Formula & Symmetry & System & Method & Result \\
\hline
VHfCN & R3m, rhombohedral & under uniaxial strain of +0.75% in the [1-100] direction & DFT (PBEsol) & N(E) within ~0.2 eV of EF 0.445 states/eV per atom; average electron speed at the Fermi level 4.056 10⁵ m/s; E_strained − E_unstrained 0.783 meV atom⁻¹; uniaxial stress (tension positive) 3.350 GPa \\
Fe3Co3Mn2 & Fmmm, orthorhombic & - & HSE06 hybrid DFT & N(E) within ~0.2 eV of EF 0.256 states/eV per atom; spin polarisation near the Fermi level -13.06 %; maximum spin magnetic moment on a single atom 3.688 μB \\